Al1 Ca2 Pt3 in R-3m / r2SCAN meta-GGA / Ca-3d N(EF) per eV per Ca atom 0.24 / Pt-5d N(EF) per eV per Pt atom 0.22 / Al-3p N(EF) per eV per Al atom 0.43
Ge2 Mn1 Pd3 in Pnma / r2SCAN meta-GGA / Mn-3d N(EF) per eV per Mn atom 0.37 / Pd-4d N(EF) per eV per Pd atom 0.17 / Ge-4s N(EF) per eV per Ge atom 0.050 / Ge-4p N(EF) per eV per Ge atom 0.29
Au3 Ga2 Sr2 in Cmcm / r2SCAN meta-GGA / Sr-4d N(EF) per eV per Sr atom 0.41 / Au-5d N(EF) per eV per Au atom 0.057 / Ga-4s N(EF) per eV per Ga atom 0.059 / Ga-4p N(EF) per eV per Ga atom 0.43
Cu3 In1 Sr2 in Fmmm / r2SCAN meta-GGA / Sr-4d N(EF) per eV per Sr atom 0.53 / Cu-3d N(EF) per eV per Cu atom 0.094 / In-5s N(EF) per eV per In atom 0.052 / In-5p N(EF) per eV per In atom 1.31
Cu3 Pd1 Y3 in Imm2 / r2SCAN meta-GGA / Y-4d N(EF) per eV per Y atom 1.09 / Pd-4d N(EF) per eV per Pd atom 0.11 / Cu-3d N(EF) per eV per Cu atom 0.077
Co1 Hf2 in Pnma / r2SCAN meta-GGA / Hf-5d N(EF) per eV per Hf atom 0.63 / Co-3d N(EF) per eV per Co atom 0.54
S1 Se2 Sn3 in Immm / r2SCAN+rVV10 / Sn-5s N(EF) per eV per Sn atom 0.003 / Sn-5p N(EF) per eV per Sn atom 0.013 / Se-4p N(EF) per eV per Se atom 0.004 / S-3p N(EF) per eV per S atom 0.004
C15 HfCo2 / r2SCAN meta-GGA / Hf-5d N(EF) per eV per Hf atom 0.39 / Co-3d N(EF) per eV per Co atom 0.34
Cu1 Sc2 in Cmcm / r2SCAN meta-GGA / Sc-3d N(EF) per eV per Sc atom 1.11 / Cu-3d N(EF) per eV per Cu atom 0.13
As2 Ba1 Fe2 in I4/mmm / r2SCAN meta-GGA / Ba-5d N(EF) per eV per Ba atom 0.062 / Fe-3d N(EF) per eV per Fe atom 0.12 / As-4s N(EF) per eV per As atom 0.005 / As-4p N(EF) per eV per As atom 0.041
In3 Mg2 Pd3 in P63/mcm / r2SCAN meta-GGA / Pd-4d N(EF) per eV per Pd atom 0.11 / In-5s N(EF) per eV per In atom 0.047 / In-5p N(EF) per eV per In atom 0.27
LaHfNi2Si2 in P-3m1 / r2SCAN meta-GGA / La-5d N(EF) per eV per La atom 1.01 / La-4f N(EF) per eV per La atom 0.069 / Hf-5d N(EF) per eV per Hf atom 0.42 / Ni-3d N(EF) per eV per Ni atom 0.47 / Si-3p N(EF) per eV per Si atom 0.22